Computed values

When epsilon-Cu3Sn [Pmmn] (axes labelled so that a is shorter than b) is calculated with r2SCAN + SOC + Boltzmann transport (remark: the same calculation in r2SCAN missed its lab check), the phonon-limited electrical resistivity along a at 373 K is 7.00 μΩ-cm, the electrical resistivity due to phonon scattering at 373 K, current along b is 8.10 μΩ-cm, the phonon-limited electrical resistivity along c at 373 K is 9.01 μΩ-cm and the ρph,avg at 373 K (average over directions) is 7.95 μΩ-cm. When CuS2 [Pnnm] is calculated with PBEsol + Boltzmann transport (remark: the same calculation in r2SCAN missed its lab check), the phonon-limited electrical resistivity along a at 373 K is 19.8 μΩ-cm, the electrical resistivity due to phonon scattering at 373 K, current along b is 30.0 μΩ-cm, the phonon-limited electrical resistivity along c at 373 K is 27.6 μΩ-cm and the ρph,avg at 373 K (average over directions) is 25.0 μΩ-cm.